La4SiBiSe2 in P2/m, no. 10 by r2SCAN+rVV10 -> La 5d orbital occupancy per atom 2.0, occupied La 5d band center relative to the Fermi level -2.61 eV, La 4f orbital occupancy per atom 0.2, occupied La 4f band center relative to the Fermi level -1.92 eV, Si 3p orbital occupancy per atom 3.1, occupied Si 3p band center relative to the Fermi level -1.27 eV
barium cobalt germanide Ba3Co4Ge4 in I-43m, no. 217 by r2SCAN -> E_form -0.21 eV atom⁻¹
SrAuZn2In in I4mm by r2SCAN -> unscreened Drude plasma frequency ħω_p 5.60 eV, smallest principal value of unscreened ħω_p 5.26 eV, energy of the lowest plasmon mode 10.43 eV, plasmonic quality factor −ε1/ε2 at 633 nm 0.67, αs (opaque sample) 32 %, daylight transmission at 10 nm thickness 26 %
CdVCe2As2O2 in P-4m2, no. 115 by r2SCAN -> Vzz at the As nucleus -6.25 ×10²¹ V/m², asymmetry parameter of the electric field gradient at As 0.68, magnitude of CQ(As) 47.0 MHz, position of the highest-frequency peak in the arsenic NQR spectrum 25.2 MHz
lithium tantalum oxide Li5TaO5 in C2/m, no. 12 by GW (G0W0@r2SCAN) -> calculated E_gap 6.38 eV
gold gallium selenide AuGa4Se7 in Pmn2_1, no. 31 by r2SCAN+rVV10 -> first-neighbor distance r(Ga–Se) 2.36 Å, first-neighbor distance r(Au–Se) 2.46 Å
PaK2Br2Cl4 in I4/mmm, no. 139 by r2SCAN+rVV10 -> ab-plane effective electron mass 9.9 m_0, effective electron mass in the c direction 5.2 m_0
hafnium selenide Hf2Se3 in P2_1/m, no. 11 by r2SCAN -> αs (opaque sample) 60 %, daylight transmission at 10 nm thickness 65 %, width of the hyperbolic region 0.00 eV, average interband contribution to Im(ε) in the 800–2500 nm range 25